Simulation summary

At the DFT-HSE06 level, NaPbIF2 (space group Cmcm) shows a calculated Eg of 3.70 eV.
At the DFT-HSE06 level, CsMnH₃ (space group P6₃/mmc, No. 194) shows a calculated Eg of 2.41 eV.